First-principles data

r2SCAN+U gives FeLuO3 orthoferrite a net magnetization μ_0M due to spin canting of 11.2 mT.
r²SCAN gives Mo2TiMgO6 (space group No. 44) a net magnetization μ_0M due to spin canting of 16.5 mT.